Computed values

Task: estimate the RPBE//r2SCAN+rVV10 result for the reaction BCl* → B* + Cl* (decomposition of an adsorbed fragment; the group's Cl moves to a surface Ge atom that is two bonds from its site) bridging the two atoms of one dimer (Ge and Ge) on otherwise clean germanium (001)-(2×1) surface (2.56 nm² surface cell) (remark: r2SCAN+rVV10 missed its lab check on barriers).
Answer: barrier height 1.19 eV and reverse barrier 1.11 eV

Task: estimate the RPBE//r2SCAN+rVV10 result for the etch step (*N)SiF3 + COF2(g) → *N(COF) + SiF4(g) (COF2 breaking the last Si-N back bond; once the site has reacted with 2 HF) on F/NH-terminated β-Si₃N₄(0001) (6.0 F/nm², 6.0 NH/nm²) (1.50 nm² surface cell) (remark: r2SCAN+rVV10 missed its lab check on barriers).
Answer: energy barrier from the adsorbed reactants to the transition state 2.79 eV, transition-state energy relative to the separated reactants 2.93 eV, transition-state energy relative to the adsorbed products 3.80 eV and ΔE_overall (maximum of later-state minus earlier-state energy, incl. desorption) 2.93 eV

Task: estimate the HSE06-D3(BJ)//r2SCAN+rVV10 result for the reaction H* + H* → H2(g) (recombinative desorption) at an adatom and the nearest rest atom (Ge-H and Sn-H) on otherwise clean Ge(111)2×2 with adatoms (1.66 nm² surface cell) (remark: r2SCAN+rVV10 missed its lab check on barriers).
Answer: barrier height 1.26 eV and barrier for the back reaction of the adsorbed products 1.06 eV

Q: What does rev-vdW-DF2//r2SCAN+rVV10 give for the ligand transfer F* + Si(CH3)3(NMe2) → NMe2* + SiF(CH3)3, which hands NMe2 to a top Al atom (originally bonded to 2 O and 2 F) on am-Al₂O₃ with 7.2 F per nm² of surface (1.11 nm² surface cell) (remark: r2SCAN+rVV10 missed its lab check on barriers; a higher saddle may lie on the way; one patch of a glass that a learned potential made; the surface is metastable, as it has a lower form)?
A: The intrinsic activation energy (relative to the adsorbed reactant) is 1.03 eV, the transition-state energy relative to the separated reactants is -0.09 eV, the E_TS − E_products(ads) is 0.30 eV and the max_(i<j) (E_j − E_i) along the reaction path, including desorption is 1.03 eV.

Task: estimate the RPBE//r2SCAN+rVV10 result for the reaction F* + H* → HF (ligand's removal by adsorbed hydrogen; following HF → F* + H*) on bare Co(0001) (0.84 nm² cell) (remark: not checked against measurements).
Answer: barrier height 1.14 eV and barrier for the back reaction of the adsorbed products 0.62 eV

Task: estimate the rev-vdW-DF2//r2SCAN+rVV10 result for the reaction O-SiMe(NMe2)2* + NH3 → O-SiMe(NH2)(NMe2)* + HNMe2 (co-reactant's ligand exchange; following O-H* + SiMe(NMe2)3 → O-SiMe(NMe2)2* + HNMe2; the grafted Si is bonded to one O of the surface) on α-cristobalite SiO2(101) with 4.9 single silanols per nm² (1.63 nm² cell) (remark: r2SCAN+rVV10 missed its lab check on barriers; a higher saddle may lie on the way; a lower path may exist).
Answer: E_a (from the adsorbed state) 1.56 eV, transition-state energy relative to the separated reactants 0.93 eV and transition-state energy relative to the adsorbed products 1.28 eV

Task: estimate the rev-vdW-DF2//r2SCAN+rVV10 result for the ligand transfer F* + HfCl4 → Cl* + HfFCl3, which hands Cl to a top Li atom (originally bonded to 5 F) on LiF(100) (1.18 nm² surface cell) (remark: r2SCAN+rVV10 missed its lab check on barriers; no saddle was found).
Answer: intrinsic activation energy (relative to the adsorbed reactant) 0.92 eV

Q: What does rev-vdW-DF2//r2SCAN+rVV10 give for the etch step (*Si)2SiCl2 + HCl(g) → (*Si)SiCl3 + *SiH (HCl breaking the Si-Si back bond; once the site has reacted with 1 Cl2) on (100)-oriented Si₀.₅Ge₀.₅ with a 2×1 surface whose dimer atoms each carry one Cl (reacting Si initially bonded to two Cl (2.04, 2.06 Å) and two Si (2.33, 2.33 Å), breaking the 2.33 Å bond, cell area 1.22 nm²) (remark: r2SCAN+rVV10 missed its lab check on barriers; includes the strain of a crowded layer; one random arrangement of the alloy)?
A: The energy barrier from the adsorbed reactants to the transition state is 1.71 eV, the transition-state energy relative to the separated reactants is 1.55 eV, the reverse barrier is 2.08 eV and the E_a,overall (largest value of later-state energy minus earlier-state energy) is 1.71 eV.

Q: What does RPBE//r2SCAN+rVV10 give for the etch step *TiF + *O + HF(g) + H2O(g) → *TiF-F + *O-H + H2O(g) (HF splitting its H-F bond over TiF and O, with H2O as the proton's relay) on fluorinated rutile TiO₂(110) surface with 5.2 terminal and 5.2 bridging F atoms per nm² (1.15 nm² surface cell) (remark: not checked against measurements; a higher saddle may lie on the way; sensitive to the slab's thickness; the saddle covers only a later part of the step; the surface is metastable, as it has a lower form)?
A: The intrinsic activation energy (relative to the adsorbed reactant) is 1.07 eV and the transition-state energy relative to the separated reactants is 0.88 eV.

Q: What does HSE06-D3(BJ)//r2SCAN+rVV10 give for the ligand transfer F* + Zn(CH3)2 → CH3* + ZnF(CH3), which hands CH3 to a top In atom (originally bonded to 3 O and 3 F) on fluorinated bixbyite In2O3(111), with 3.4 F per nm² (1.78 nm² cell) (remark: r2SCAN+rVV10 missed its lab check on barriers; a higher saddle may lie on the way; the barrier may be largely the molecule's release from another site; the reagent may bind far more strongly at the surface's O)?
A: The intrinsic activation energy (relative to the adsorbed reactant) is 1.14 eV and the max_(i<j) (E_j − E_i) along the reaction path, including desorption is 1.71 eV.

Q: What does HSE06-D3(BJ)//r2SCAN+rVV10 with a ωB97M-V cluster correction give for the etch step (*Si)3Si(OH) + H2O(g) → (*Si)2Si(OH)2 + *SiH (H2O breaking the Si-Si back bond) on OH-terminated Si(111) (one OH per top-layer Si) (1.15 nm² surface cell) (remark: r2SCAN+rVV10 missed its lab check on barriers)?
A: The energy barrier from the adsorbed reactants to the transition state is 1.98 eV, the transition-state energy relative to the separated reactants is 1.23 eV and the reverse barrier is 1.76 eV.

Q: What does HSE06-D3(BJ)//r2SCAN+rVV10 give for the reaction O-Sn(OMe)3* + H2O → O-Sn(OH)(OMe)2* + MeOH (co-reactant's ligand exchange; following O-H* + Sn(OMe)4 → O-Sn(OMe)3* + MeOH; the grafted Sn is bonded to one O and one OH of the surface) on hydroxylated wurtzite ZnO(0001), with 5.6 bridging OH per nm² (1.08 nm² cell) (remark: r2SCAN+rVV10 missed its lab check on barriers; a higher saddle may lie on the way; the barrier may be largely the molecule's release from another site; the polar slab has an unscreened field)?
A: The activation barrier from the adsorbed state is 0.94 eV, the transition-state energy relative to the separated reactants is -0.28 eV, the barrier for the back reaction of the adsorbed products is 0.31 eV and the ΔE‡_overall, largest rise from any state to a subsequent one, desorption step included is 1.19 eV.

Q: What does RPBE//r2SCAN+rVV10 give for the reaction PH2C(CH3)3(g) → PHC(CH3)3* + H* (dissociative adsorption; PHC(CH3)3 goes to the Ga atom and H to the P atom) at the two atoms of one dimer (bare Ga and bare P) on adsorbate-free GaP(001)-2×4 with mixed dimers (2.36 nm² supercell) (remark: r2SCAN+rVV10 missed its lab check on barriers)?
A: The E_a (from the adsorbed state) is 0.90 eV, the transition-state energy relative to the separated reactants is 0.53 eV and the reverse barrier is 0.84 eV.

Task: estimate the RPBE//r2SCAN+rVV10 result for the reaction H2O → OH* + H* (dissociative adsorption) on InP(110) clean surface (1.47 nm² surface cell) (remark: r2SCAN+rVV10 missed its lab check on barriers).
Answer: activation barrier from the adsorbed state 1.39 eV, transition-state energy relative to the separated reactants 0.90 eV and ΔE‡_rev (referenced to an intermediate) 0.19 eV

Task: estimate the HSE06-D3(BJ)//r2SCAN+rVV10 result for the reaction SiH2(g) + CH3* → CH2(SiH3)* (insertion in a surface bond) at a surface Si atom on otherwise H-covered 3C-SiC(001)-2×1 (a neighbouring Si bears H, 1.52 nm² cell) (remark: not checked against measurements).
Answer: activation barrier from the adsorbed state 0.70 eV and reverse barrier 3.02 eV

Task: estimate the r2SCAN+rVV10 result for the reaction Hf(NMe2)4 → Hf(NMe2)3* + NMe2* (dissociative adsorption) on clean rutile SnO₂(110) (1.29 nm² surface cell) (remark: this method missed its lab check on barriers; a higher saddle may lie on the way; an electron probably moves on adsorption; charge probably enters the slab's conduction band, so it's sensitive to the k-mesh and method; its electronic state is in doubt; sensitive to the slab's thickness; the saddle covers only a later part of the step; the surface has already gained unpaired spins).
Answer: activation barrier from the adsorbed state 1.02 eV

Task: estimate the PBE0-D3(BJ) on r2SCAN+rVV10 geometries result for the reaction Si-O + HF → Si-F + H-O of one molecule with one Si-O bond in amorphous-phase Y₂Si₂O₇ (a single typical 1.64 Å bond between the attacked Si (bound to 4 O) and the leaving O (bound to 2 Si, bond angle 134°)) (remark: barely checked against measurements; a learned potential made the glass; other bonds change too; probably about 0.2 eV too low, to judge by coupled cluster on molecules; the search is unsure in glasses with a metal; includes the molecule's move from another atom, where it may react more easily; leaves out any barrier to the bond's final parting).
Answer: reaction barrier measured from the molecule's most stable state beside the bond 0.22 eV

Task: estimate the ωB97M-V//r2SCAN+rVV10 result for the reaction O-H* + TiCl4 → O-TiCl3* + HCl (first ligand exchange) on hydroxylated hexagonal La2O3(0001), with 10.0 OH per nm² (1.20 nm² cell) (remark: r2SCAN+rVV10 missed its lab check on barriers; other bonds change too; the products lie above the transition state; the saddle covers only part of the step).
Answer: activation barrier from the adsorbed state 1.05 eV

Task: estimate the rev-vdW-DF2//r2SCAN+rVV10 result for the reaction SiH4(g) → SiH3* + H* (dissociative adsorption; SiH3 goes to the As atom and H to the In atom) at two bonded surface atoms (bare In and bare As) on clean InAs(110) (1.57 nm² cell) (remark: r2SCAN+rVV10 missed its lab check on barriers).
Answer: activation barrier from the adsorbed state 1.29 eV, transition-state energy relative to the separated reactants 1.03 eV, reverse barrier 0.27 eV and overall kinetic barrier (largest cumulative energy climb between any state and a later one) 1.29 eV

Q: What does r2SCAN+rVV10 give for the etch step *NH2 + *NH → *N + NH3(g) (NH3 forming from NH2 and a neighbouring NH; once the site has reacted with 3 HCl) on bare TiN(100) (1.16 nm² cell) (remark: not checked against measurements; a higher saddle may lie on the way; the initial surface may have a lower form; the reference surface relaxed to a lower form; the saddle covers only a later part of the step)?
A: The activation energy barrier is 0.42 eV.

Q: What does r2SCAN+rVV10 give for the reaction O-Sn(tBu)(NMe2)2* + H2O → O-Sn(tBu)(NMe2)(OH)* + HNMe2 (co-reactant's ligand exchange; following O-H* + Sn(tBu)(NMe2)3 → O-Sn(tBu)(NMe2)2* + HNMe2; the grafted Sn is bonded to one O and one OH of the surface) on β-Ga₂O₃(010), hydroxylated, terminal OH 5.8 nm⁻², bridging OH 5.8 nm⁻² (1.37 nm² surface cell) (remark: this method missed its lab check on barriers; a higher saddle may lie on the way; a lower path may exist; the barrier may be largely the molecule's release from another site)?
A: The activation barrier from the adsorbed state is 1.08 eV, the transition-state energy relative to the separated reactants is 0.20 eV and the barrier for the back reaction of the adsorbed products is 0.36 eV.

Q: What does rev-vdW-DF2//r2SCAN+rVV10 give for the reaction O-H* + GeCl4 → O-GeCl3* + HCl (first ligand exchange) on monoclinic HfO₂(1̄11) bearing 2.3 terminal OH and 2.3 bridging OH per nm² (hydroxylated) (1.31 nm² supercell) (remark: r2SCAN+rVV10 missed its lab check on barriers; other bonds change too; the saddle may be that of another motion)?
A: The activation energy (from an intermediate) is 0.99 eV, the transition-state energy relative to the separated reactants is -0.73 eV and the barrier for the reverse step from an intermediate is 0.66 eV.

Q: What does RPBE//r2SCAN+rVV10 give for the etch step Cl2(g) → Cl (on 1 As) + Cl (on 1 Ga) (Cl2 breaking its Cl-Cl bond) on pristine In₀.₅Ga₀.₅As(110) (1.46 nm² surface cell) (remark: not checked against measurements; the alloy is an ordered stand-in)?
A: The forward barrier from the starting geometry of the path is 0.12 eV, the transition-state energy relative to the separated reactants is -0.11 eV and the reverse barrier is 1.99 eV.

Task: estimate the RPBE//r2SCAN+rVV10 result for the ligand transfer F* + Si(CH3)4 → CH3* + SiF(CH3)3, which hands CH3 to the added Zr atom (originally bonded to 6 F) on β-ZrF₄(100) bearing one additional ZrF₄ unit (1.54 nm² surface cell) (remark: r2SCAN+rVV10 missed its lab check on barriers; a lower path may exist).
Answer: intrinsic activation energy (relative to the adsorbed reactant) 1.37 eV, transition-state energy relative to the separated reactants 2.10 eV, E_TS − E_products(ads) 1.28 eV and max_(i<j) (E_j − E_i) along the reaction path, including desorption 2.10 eV

Q: What does r2SCAN+rVV10 give for the reaction F* + H* → HF (ligand's removal by adsorbed hydrogen; following HF → F* + H*) on unpassivated Pt(111) surface (1.07 nm² surface cell) (remark: not checked against measurements; its electronic state is in doubt)?
A: The barrier height is 0.36 eV and the barrier for the back reaction of the adsorbed products is 0.74 eV.

Task: estimate the r2SCAN+rVV10 result for the reaction Se-Se + H2 → Se-H + H-Se of one molecule with one Se-Se bond in amorphous-phase As₂Se₃ (for the bond with the lowest-energy transition state found) (remark: barely checked against measurements; a learned potential made the glass; probably about 0.2 eV too low, to judge by coupled cluster on molecules).
Answer: reaction barrier measured from the molecule's most stable state beside the bond 1.27 eV

Q: What does r2SCAN+rVV10 give for the reaction N-AlMeCl* + NH2 → N-AlMe(NH2)* + Cl (ligand's substitution by a radical; following N-H* + AlMe2Cl → N-AlMeCl* + CH4; the grafted Al is bonded to one N and one NH2 of the surface) on AlN(101̄0) slab whose top Al atoms each carry one NH₂ and whose top N atoms each carry one H (0.93 nm² supercell) (remark: not checked against measurements)?
A: The E_a (from the adsorbed state) is 0.62 eV, the transition-state energy relative to the separated reactants is 0.41 eV, the transition-state energy relative to the adsorbed products is 1.03 eV and the effective activation barrier E_eff (maximum height of any state above any preceding state, desorption included) is 1.46 eV.

Task: estimate the RPBE//r2SCAN+rVV10 result for the ligand transfer F* + CCl4 → Cl* + CFCl3, which hands Cl to the added Al atom (originally bonded to 5 F) on AlF₃/α-AlF₃(011̄2) with one AlF₃ unit added (1.92 nm² surface cell) (remark: r2SCAN+rVV10 missed its lab check on barriers; a higher saddle may lie on the way; the barrier may be largely the molecule's release from another site; the products lie above the transition state).
Answer: intrinsic activation energy (relative to the adsorbed reactant) 0.74 eV and transition-state energy relative to the separated reactants 1.18 eV